{"formula": "Sr5Au2Sn", "sg": "I4/mcm", "xc": "r2SCAN", "shear modulus [GPa]": 14.1, "Young's modulus [GPa]": 36.7, "Poisson ratio": 0.30, "density [g/cm³]": 5.68, "hydrostatic bulk modulus [GPa]": 30.0, "universal anisotropy index": 0.69}
{"formula": "Ta3VMo8", "sg": "Immm", "xc": "r2SCAN", "shear modulus [GPa]": 113, "Young's modulus [GPa]": 296, "Poisson ratio": 0.30, "density [g/cm³]": 11.8, "hydrostatic bulk modulus [GPa]": 251, "universal anisotropy index": 0.21}